Within DD-r2SCANH+SOC, MgLa2SiO6 (I4/m) (-1.2% biaxial strain in the (001) plane) is found to have a calculated band gap of 5.6 eV.

YBiO2I2 (P4mm) was studied in r2SCAN+rVV10, where its formation enthalpy equals -2.2 eV/atom.

BSi2P (I-42d) (at 8 GPa) was studied in r²SCAN, where its unit-cell parameter a equals 4.870 Å, its unit cell dimension c equals 9.670 Å, its density ρ equals 2.837 g/cm^3, its avg. NN distance r_NN equals 2.043 Å, its minimum first-shell distance around P equals 2.252 Å and its maximum first-shell bond length around phosphorus equals 2.252 Å.

Au2TiAl (P4/mmm) was studied in GGA-PBEsol, where its formation enthalpy equals -0.4 eV/atom.

Within HSE, PdAuAgIn2 (P3m1) is found to have a calculated band gap of 0.0 eV.

Within HSE, CsRbAg2BrCl3 (Cm) (remark: without LO-TO splitting) is found to have an ω_max(Γ) of 198 cm^-1.

KNa2Au3C6 (C2/m) was studied in PET-OMAD-S (machine-learned potential), where its formation enthalpy equals 0.3 eV/atom.

CoSnGe (F-43m) was studied in r2SCAN-L, where its volume equals 17 Å³ per atom.

Within MACE-MPA-0 (machine-learned potential), ScZrPd4Ga2 (P-6m2) is found to have a lowest zone-centre optic mode frequency (negative when imaginary) of 55.46 cm^-1.

GdIr2Ga2 (I4/mmm) (uniaxial strain ε = -1% along [001]) was studied in GGA-PBEsol, where its mean transverse strain ε_trans equals 0.361 %.

Within GGA-PBEsol, AlInSbBi (Pmm2) ((010)-plane biaxial strain: -0.8%) (remark: without LO-TO splitting) is found to have an ω_max(Γ) of 293 cm^-1.

Within HSE, Al7P2As3Sb2 (R3m) is found to have a calculated band gap of 1.0 eV.

MgCd4O5 (I4/m) ((100)-plane biaxial strain: -2%) was studied in SevenNet-0 (machine-learned potential), where its strain energy equals 5.759 meV atom⁻¹ and its ⟨σ_∥⟩ (tension positive) equals -3.635 GPa.

Within BEEF-vdW, LaCuSb (P-6m2) (on the lattice of LaPtSb) is found to have a DOS within ~0.2 eV of E_F of 0.918 states/eV per atom, a mean Fermi speed of 2.860 10⁵ m/s, a Drude ħω_p (rms average over x, y and z) of 3.157 eV, an intraband plasma frequency ω_p (E ∥ ab) of 3.269 eV, an ω_p ∥ c of 2.921 eV and a (ρλ)_avg over directions of 16.68 10⁻¹⁶ Ω m².

Hf2N (Pnnm) was studied in WC (remark: doubtful: it includes the strain energy of another functional's geometry), where its formation enthalpy equals -1.3 eV/atom.

Pb3Sn3S2Se4 (P-3m1) was studied in GGA-PBEsol, where its lowest zone-centre optic mode frequency (negative when imaginary) equals 31.59 cm^-1.

CdInAsTe (R3m) was studied in GGA-PBEsol, where its shear modulus (VRH average) equals 18.86 GPa, its Hill-averaged Young's modulus equals 49.93 GPa, its elastic constant C11 equals 75.57 GPa, its elastic constant C12 equals 33.38 GPa, its elastic constant C13 equals 30.48 GPa and its elastic constant C33 equals 85.63 GPa.

SiGeO4 (P1) was studied in HSE (remark: doubtful: it includes the strain energy of another functional's geometry), where its energy relative to the composition-weighted average of SiO2 and GeO2 in their C2/c forms equals 10.46 meV atom⁻¹.

Zn2SiGeSe6 (R3) (uniaxial strain ε = +1.5% along [0001]) was studied in optPBE-vdW, where its volume equals 24 Å³ per atom.

Within SOGGA, SrMn2NAs (Cmcm) is found to have a total magnetic moment per atom of 0.0 μB per atom.

Within optB88-vdW, BaLaRuO4 (I4mm) is found to have a total magnetic moment per atom of 0.1 μB per atom.

Within evGW@r2SCAN, KTlS3 (Cmc21) (sheared by +1.12% between the [001] and [010] axes) is found to have a calculated minimum direct band gap of 2.465 eV.

Sc3GaN (P63/mmc) was studied in SOGGA, where its volume equals 17 Å³ per atom.

Within rVV10, Sr2CdI6 (P-31m) is found to have a formation enthalpy of -1.7 eV/atom.